Sc4C2S in Cmcm by DFT-r2SCAN → ΔHf -1.1 eV atom⁻¹
MoRuBe in Ima2 by r²SCAN+rVV10 → ΔHf -0.2 eV atom⁻¹
NaZn2InTe4 in I-42m by HSE06+D3 → ΔHf -0.5 eV atom⁻¹
half-Heusler LiMgBi in F-43m by r²SCAN+rVV10 → ΔHf -0.5 eV atom⁻¹
Cu2ZnGeTe4 in I-42m by DFT-r2SCAN → ΔHf -0.2 eV atom⁻¹
SrTi2O5 in Pmmn by DFT-HSE06 → ΔHf -3.3 eV atom⁻¹
Nb6InSb in Pm-3 by DFT-r2SCAN → ΔHf -0.2 eV atom⁻¹
Li3Zn2Sn4 in P63/mmc by r²SCAN+rVV10 → ΔHf -0.3 eV atom⁻¹
BaMg2Sn2 in P4/nmm by DFT-r2SCAN → ΔHf -0.6 eV atom⁻¹
Ti3Zn2Ga in Cmmm by DFT-PBEsol → ΔHf -0.3 eV atom⁻¹
Cd5TeS4 in I-4m2 by DFT-HSE06 → ΔHf -0.7 eV atom⁻¹
Ac3InS6 in Cmc21 by r²SCAN+rVV10 → ΔHf -2.1 eV atom⁻¹
MgSeO3 in Pnma by DFT-r2SCAN → ΔHf -1.8 eV atom⁻¹ [expt.: MgSeO3 (phase not stated): formation enthalpy = -899.75 kJ/mol (298 K)]
Ca3GaAs3 in Pnma by DFT-r2SCAN → ΔHf -1.2 eV atom⁻¹
C4N6 in Cmce by DFT-r2SCAN → ΔHf 0.7 eV atom⁻¹
SrSeO3 in Pnma by HSE06+D3 → ΔHf -2.0 eV atom⁻¹ [expt.: SrSeO3 (phase not stated): formation enthalpy = -1051.8 kJ/mol (298.15 K, reaction calorimetry)]
LiAl(CO3)2 in R-3 by r²SCAN+U → ΔHf -2.2 eV atom⁻¹
CaLa2PtO6 in P21/c by DFT-r2SCAN → ΔHf -2.8 eV atom⁻¹
SrSn3O4 in P-62c by DFT-r2SCAN → ΔHf -1.8 eV atom⁻¹
GaAlTe2 in P-6m2 by DFT-r2SCAN → ΔHf -0.5 eV atom⁻¹
GaO in Imm2 by r²SCAN+rVV10 → ΔHf -1.7 eV atom⁻¹
Hg2Ge2AsP3 in C2 by DFT-r2SCAN → ΔHf 0.0 eV atom⁻¹
Sr2Au3As in Fmmm by DFT-r2SCAN → ΔHf -0.9 eV atom⁻¹
SmThN2 in R-3m by r²SCAN+rVV10 → ΔHf -1.8 eV atom⁻¹
HfGeH in C2/m by DFT-r2SCAN → ΔHf -0.5 eV atom⁻¹
CdGa4Sb4Se in R3m by rev-vdW-DF2 → ΔHf -0.2 eV atom⁻¹
BaAg4Ga2 in Cmmm by DFT-r2SCAN → ΔHf -0.2 eV atom⁻¹
CaMo6S8 in R-3 by r²SCAN+rVV10 → ΔHf -1.0 eV atom⁻¹
CoSnGe in F-43m by DFT-r2SCAN → ΔHf 0.1 eV atom⁻¹
Sr2Mn(OH)6 in P21/c by r²SCAN+U → ΔHf -1.9 eV atom⁻¹
CuHg2InSe4 in I-4 by DFT-HSE06 → ΔHf -0.5 eV atom⁻¹
Ni4Au2Si7 in C2/m by DFT-r2SCAN → ΔHf -0.3 eV atom⁻¹